Simulation summary

r2SCAN+U run on Sr2CoMoO6 (P-1) finished: ρ = 5.71 g/cc
r²SCAN run on tetragonal InBiSrBaO6 (P4_2/nnm, #134) finished: ρ = 7.27 g/cc
r2SCAN+rVV10 run on monoclinic C6H5FN2O4 (Pc, #7) (remark: elastically unstable) finished: ρ = 1.62 g/cc
r²SCAN run on tetragonal Pd2Ti (I4/mmm, #139) (remark: elastically unstable) finished: ρ = 9.48 g/cc
r²SCAN run on YMg6Al (Amm2) (remark: elastically unstable) finished: ρ = 2.36 g/cc
r²SCAN run on rhombohedral AlCs3F6 (R-3, #148) finished: ρ = 4.51 g/cc
r2SCAN+rVV10 run on Ba4AuZn (P4/mmm) finished: ρ = 5.39 g/cc
r²SCAN run on rhombohedral Y5S4 (R-3m, #166) (remark: metallic, and in good metals electrons carry most of the heat) finished: ρ = 4.63 g/cc, bulk modulus = 84.5 GPa, Debye temperature θD = 314 K, κph,min = 0.73 W/(m K)